Simulation summary

AlPtTi (#194), neutral vacant titanium site, 36-atom cell by HSEsol → DOS within ~0.4 eV of EF 0.508 states/eV per atom
SiSSe (#12), arsenic-for-sulfur substitution, 25% As by HSE06+D3 → calculated max. energy gap near EF 1.598 eV, calculated E_gap (HOMO-LUMO) 1.598 eV, total spin magnetic moment of the cell 1 μB, largest single-site spin moment (m_max) 0.379 μB
ilmenite-type TiSnO3, two-dimensional (2D) nanosheet, 2 layers by r2SCAN+rVV10 → ionization energy 4.92 eV
A15 AlV3, ruthenium-for-aluminum substitution, 1 in 8 by PBEsol+DMFT → largest long-lived d-shell local moment in the paramagnetic state 0.413 μB, largest instantaneous d-shell magnetic moment 1.935 μB
PtIrBaO6 (#149) by HSE06 hybrid DFT → largest single-site spin moment (m_max) 1.458 μB
Sn3InAg12 (#123), neutral vacant tin site (site 2 of 2), 32-atom cell, from the pure elements by MS-PBEl (remark: doubtful: it includes the strain energy of another functional's geometry) → formation enthalpy 0.92 eV
B1 KI by DFT-LDA → compression modulus 16 GPa [measured: bulk modulus 11.62 GPa (rocksalt, 298 K, isothermal, from compiled elastic constants)]
MnHf6As2 (#189) by r2SCAN meta-GGA → DOS within ~0.4 eV of EF 0.618 states/eV per atom, DOS spin polarization near EF -0.39 %, largest single-site spin moment (m_max) 2.548 μB